Computed values

crystal, system, functional, electron affinity [eV]
MgI₂, atomically thin sheet, HSE, 2.5